[r2SCAN] Zn3HgSe4 (Cm): transverse speed of sound in a polycrystal = 1.972 km/s, elastic Debye temperature = 227.1 K
[HISS] MgZn2S2Se (No. 156), tellurium incorporated on the sulfur sublattice (TeS) (site 4 of 4), substituted fraction x = 1/16: calculated widest gap near the Fermi level = 3.213 eV, calculated gap between filled and empty levels = 3.213 eV
[r2SCAN] Au2In2BiSb (No. 115), neutral missing indium atom (VIn) (site 2 of 2), supercell size: 24 atoms: mean outward shift of the defect site's first shell of neighbours = 0.056 Å, largest shift of a host atom = 0.201 Å
[PBEsol] MnRh2Al3(110) (No. 123), 8.3 Å slab: work function = 4.87 eV
[PBEsol] Au8CuIn2(001) (No. 71), 11.8 Å slab: surface energy = 1.00 J/m2
[GAM] Cu2ZrS3, selenium incorporated on the sulfur sublattice (SeS) (next to 2 Cu and 2 Zr) in a sheet, substituted fraction x = 1/18: electron affinity = 4.58 eV
[LDA+SOC] Y2TeSe (No. 99): density of states within about 0.2 eV of the Fermi level = 0.477 states/eV per atom, mean Fermi velocity = 5.719 10⁵ m/s
[r2SCAN] Hf6FeGe2 (No. 157), neutral hafnium self-interstitial (Hf(i)), 27-site supercell, all Δμ = 0 relative to the elemental phases: formation energy = 3.49 eV
[r²SCAN-L] Sn2ZrF8 (No. 12): calculated band gap = 3.98 eV
[HSE06] Ag7Cu (P-1), neutral Ag vacancy (site 4 of 4), 24-atom cell, Cu-rich (remark: doubtful: it includes the strain energy of another functional's geometry): formation energy = 0.80 eV
[HSE06] La4Sn3 (No. 220), antimony incorporated on the tin sublattice (SbSn), substituted fraction x = 1/12: substitution energy = -0.94 eV
[r2SCAN] In2AlAs3 (C2221), (110) surface, 11.3 Å film: electron affinity = 3.77 eV
[TM] Si5GeSn4 (No. 119): calculated widest gap near the Fermi level = 0.290 eV, calculated gap between filled and empty levels = 0.290 eV
[r2SCAN] FeIrCo4(110) (No. 47), 4.1 Å slab (remark: not the ground state): density of states within about 0.2 eV of the Fermi level = 0.985 states/eV per atom, spin polarisation near the Fermi level = -49.02 %, largest spin moment on one atom = 2.991 μB
[HISS] Ba2MnO3 (C2/c), N substituting for O (site 2 of 4), 1 in 12 (remark: not the ground state): calculated widest gap near the Fermi level = 2.323 eV, calculated gap between filled and empty levels = 2.323 eV, net spin moment of the cell = 19 μB, largest spin moment on one atom = 4.171 μB
[MACE-MPA-0 (machine-learned potential)] SrBiBS4 (No. 2), neutral sulfur on the bismuth site (SBi), 28-site supercell, all Δμ = 0 relative to the elemental phases: formation energy = 1.74 eV
[HSE06] NbPd6Zn (No. 123), neutral niobium on the zinc site (NbZn), 32-site supercell, all Δμ = 0 relative to the elemental phases (remark: doubtful: it includes the strain energy of another functional's geometry): formation energy = 0.13 eV
[PBEsol] CaRhCu4 (No. 216), neutral missing rhodium atom (VRh), supercell size: 24 atoms: density of states within about 0.4 eV of the Fermi level = 0.409 states/eV per atom
[LDA] RbKCa2Sb2 (P4mm), neutral Rb-on-K antisite, 24-atom cell, from the pure elements (remark: doubtful: it includes the strain energy of another functional's geometry): formation energy = -0.10 eV
[DD-RSH-CAM] SnGeSi2O8 (No. 3), vanadium incorporated on the tin sublattice, substituted fraction x = 1/4: calculated widest gap near the Fermi level = 5.598 eV, calculated gap between filled and empty levels = 5.598 eV, net spin moment of the cell = 1 μB, largest spin moment on one atom = 1.010 μB
[HSE06] Y5Sc3As8 (R-3m): calculated gap between filled and empty levels = 0.000 eV
[r2SCAN] TiMn2Pt3(010) (No. 65), 5.9 Å slab (remark: not the ground state; doubtful): magnetic moment = 1.33 μB/atom
[PBEsol] La2CrGa6(110) (No. 225), 12.6 Å slab (remark: not the ground state): density of states within about 0.2 eV of the Fermi level = 0.532 states/eV per atom, spin polarisation near the Fermi level = 25.07 %, largest spin moment on one atom = 3.269 μB
[PBEsol] CaPtH4(001) (No. 71), 10.2 Å slab: ionization potential = 6.07 eV